Simulation summary

C10H2Ag4O8 (#14) was studied in r2SCAN+rVV10, where its O 2p orbital occupancy per atom equals 4.7 and its occupied O 2p band center relative to the valence band maximum equals -4.27 eV.

Y3Pd2Au (#65) was studied in r2SCAN, where its Y 4d orbital occupancy per atom equals 2.0, its centre of gravity of the occupied Y 4d states with respect to the Fermi energy equals -2.42 eV, its Pd 4d orbital occupancy per atom equals 9.3, its centre of gravity of the occupied Pd 4d states with respect to the Fermi energy equals -3.33 eV, its Au 5d orbital occupancy per atom equals 9.6 and its centre of gravity of the occupied Au 5d states with respect to the Fermi energy equals -5.24 eV.

CaNi2As2 (#139) was studied in r2SCAN, where its Ni 3d orbital occupancy per atom equals 9.0, its centre of gravity of the occupied Ni 3d states with respect to the Fermi energy equals -2.07 eV, its As 4s orbital occupancy per atom equals 1.7, its centre of gravity of the occupied As 4s states with respect to the Fermi energy equals -12.10 eV, its As 4p orbital occupancy per atom equals 4.0 and its centre of gravity of the occupied As 4p states with respect to the Fermi energy equals -4.41 eV.

Cs2NaAl3F12 (#166) was studied in r2SCAN, where its Cs 5p orbital occupancy per atom equals 5.9, its occupied Cs 5p band center relative to the valence band maximum equals -4.22 eV, its Al 3p orbital occupancy per atom equals 0.5, its occupied Al 3p band center relative to the valence band maximum equals -3.54 eV, its F 2p orbital occupancy per atom equals 5.7 and its occupied F 2p band center relative to the valence band maximum equals -1.71 eV.

Sr2Pa2O5Se2 (#139) was studied in r2SCAN, where its Se 4p orbital occupancy per atom equals 5.1 and its occupied Se 4p band center relative to the valence band maximum equals -1.02 eV.

Within r2SCAN, AgTeO4 (#66) is found to have an Ag 4d orbital occupancy per atom of 9.4, an occupied Ag 4d band center relative to the valence band maximum of -3.11 eV, a Te 5s orbital occupancy per atom of 0.8, an occupied Te 5s band center relative to the valence band maximum of -10.74 eV, a Te 5p orbital occupancy per atom of 1.3 and an occupied Te 5p band center relative to the valence band maximum of -6.53 eV.

TaPt12Al3 (#123) was studied in r2SCAN, where its Ta 5d orbital occupancy per atom equals 3.8, its centre of gravity of the occupied Ta 5d states with respect to the Fermi energy equals -4.26 eV, its Pt 5d orbital occupancy per atom equals 8.9, its centre of gravity of the occupied Pt 5d states with respect to the Fermi energy equals -3.77 eV, its Al 3p orbital occupancy per atom equals 2.1 and its centre of gravity of the occupied Al 3p states with respect to the Fermi energy equals -5.04 eV.

Within r2SCAN, Y2AgAl (#225) is found to have an Y 4d orbital occupancy per atom of 2.1, a centre of gravity of the occupied Y 4d states with respect to the Fermi energy of -1.96 eV, an Ag 4d orbital occupancy per atom of 9.7, a centre of gravity of the occupied Ag 4d states with respect to the Fermi energy of -5.13 eV, an Al 3p orbital occupancy per atom of 2.7 and a centre of gravity of the occupied Al 3p states with respect to the Fermi energy of -1.68 eV.

Within r2SCAN, SrRhGeSi2 (#107) is found to have a Si 3p orbital occupancy per atom of 2.7 and a centre of gravity of the occupied Si 3p states with respect to the Fermi energy of -3.46 eV.

Within r2SCAN, Rh2CdGa (P4/mmm) is found to have a Ga 4p orbital occupancy per atom of 2.1 and a centre of gravity of the occupied Ga 4p states with respect to the Fermi energy of -3.96 eV.

Within r2SCAN, Ca2Mg(AsO4)2·2H2O (#14) is found to have a H 1s orbital occupancy per atom of 0.4, an occupied H 1s band center relative to the valence band maximum of -6.51 eV, an As 4s orbital occupancy per atom of 0.5, an occupied As 4s band center relative to the valence band maximum of -7.71 eV, an As 4p orbital occupancy per atom of 1.2 and an occupied As 4p band center relative to the valence band maximum of -3.97 eV.

Within r2SCAN, TiPd4Zn3 (#139) is found to have a Ti 3d orbital occupancy per atom of 2.8, a centre of gravity of the occupied Ti 3d states with respect to the Fermi energy of -2.66 eV, a Pd 4d orbital occupancy per atom of 9.4, a centre of gravity of the occupied Pd 4d states with respect to the Fermi energy of -3.81 eV, a Zn 3d orbital occupancy per atom of 10 and a centre of gravity of the occupied Zn 3d states with respect to the Fermi energy of -7.68 eV.

Ba2PaZrO6 (#123) was studied in r2SCAN, where its Ba 5p orbital occupancy per atom equals 5.9, its centre of gravity of the occupied Ba 5p states with respect to the Fermi energy equals -15.28 eV, its Pa 6d orbital occupancy per atom equals 1.5, its centre of gravity of the occupied Pa 6d states with respect to the Fermi energy equals -6.79 eV, its Pa 5f orbital occupancy per atom equals 1.9 and its centre of gravity of the occupied Pa 5f states with respect to the Fermi energy equals -3.17 eV.

EuGdAl3O7 (#4) was studied in r2SCAN, where its Eu 5d orbital occupancy per atom equals 0.8, its occupied Eu 5d band center relative to the valence band maximum equals -6.42 eV, its Eu 4f orbital occupancy per atom equals 6.9, its occupied Eu 4f band center relative to the valence band maximum equals -0.08 eV, its Gd 5d orbital occupancy per atom equals 1.1 and its occupied Gd 5d band center relative to the valence band maximum equals -6.71 eV.

C13H4F5N (#2) was studied in r2SCAN+rVV10, where its C 2p orbital occupancy per atom equals 2.5, its occupied C 2p band center relative to the valence band maximum equals -5.67 eV, its H 1s orbital occupancy per atom equals 0.7, its occupied H 1s band center relative to the valence band maximum equals -6.28 eV, its N 2p orbital occupancy per atom equals 3.6 and its occupied N 2p band center relative to the valence band maximum equals -3.81 eV.

Within r2SCAN, Sc8MnZn2 (C2/m) is found to have a Sc 3d orbital occupancy per atom of 2.0, a centre of gravity of the occupied Sc 3d states with respect to the Fermi energy of -1.25 eV, a Mn 3d orbital occupancy per atom of 5.6, a centre of gravity of the occupied Mn 3d states with respect to the Fermi energy of -2.88 eV, a Zn 3d orbital occupancy per atom of 9.9 and a centre of gravity of the occupied Zn 3d states with respect to the Fermi energy of -7.34 eV.

TiNbPd2 (#47) was studied in r2SCAN, where its Ti 3d orbital occupancy per atom equals 2.8, its centre of gravity of the occupied Ti 3d states with respect to the Fermi energy equals -1.73 eV, its Nb 4d orbital occupancy per atom equals 4.3, its centre of gravity of the occupied Nb 4d states with respect to the Fermi energy equals -2.22 eV, its Pd 4d orbital occupancy per atom equals 9.2 and its centre of gravity of the occupied Pd 4d states with respect to the Fermi energy equals -3.77 eV.

Within r2SCAN, LaCo6Ga6 (#71) is found to have a La 5d orbital occupancy per atom of 2.6, a centre of gravity of the occupied La 5d states with respect to the Fermi energy of -3.00 eV, a La 4f orbital occupancy per atom of 0.2, a centre of gravity of the occupied La 4f states with respect to the Fermi energy of -1.85 eV, a Co 3d orbital occupancy per atom of 7.7 and a centre of gravity of the occupied Co 3d states with respect to the Fermi energy of -2.71 eV.

Dy2CuGe6 (#38) was studied in r2SCAN, where its Ge 4p orbital occupancy per atom equals 2.7 and its centre of gravity of the occupied Ge 4p states with respect to the Fermi energy equals -3.57 eV.

Within r2SCAN, NbV2W2 (#166) is found to have a Nb 4d orbital occupancy per atom of 4.4, a centre of gravity of the occupied Nb 4d states with respect to the Fermi energy of -2.24 eV, a V 3d orbital occupancy per atom of 3.9, a centre of gravity of the occupied V 3d states with respect to the Fermi energy of -1.40 eV, a W 5d orbital occupancy per atom of 5.1 and a centre of gravity of the occupied W 5d states with respect to the Fermi energy of -2.15 eV.

Within r2SCAN, Li2PbTeO6 (#34) is found to have a Te 5p orbital occupancy per atom of 1.2, an occupied Te 5p band center relative to the valence band maximum of -4.94 eV, an O 2p orbital occupancy per atom of 5.0 and an occupied O 2p band center relative to the valence band maximum of -2.10 eV.

Ag4ZnGa (#62) was studied in r2SCAN, where its Ga 4p orbital occupancy per atom equals 2.6 and its centre of gravity of the occupied Ga 4p states with respect to the Fermi energy equals -3.61 eV.

Tb4Ni10Ga21 (#12) was studied in r2SCAN, where its Tb 5d orbital occupancy per atom equals 2.5, its centre of gravity of the occupied Tb 5d states with respect to the Fermi energy equals -2.99 eV, its Ni 3d orbital occupancy per atom equals 8.9, its centre of gravity of the occupied Ni 3d states with respect to the Fermi energy equals -2.15 eV, its Ga 4s orbital occupancy per atom equals 1.1 and its centre of gravity of the occupied Ga 4s states with respect to the Fermi energy equals -6.74 eV.

Sr2Eu(AsO4)2 (#166) was studied in r2SCAN, where its Eu 5d orbital occupancy per atom equals 0.7, its centre of gravity of the occupied Eu 5d states with respect to the Fermi energy equals -6.99 eV, its Eu 4f orbital occupancy per atom equals 6.9, its centre of gravity of the occupied Eu 4f states with respect to the Fermi energy equals -0.11 eV, its As 4s orbital occupancy per atom equals 0.5 and its centre of gravity of the occupied As 4s states with respect to the Fermi energy equals -12.44 eV.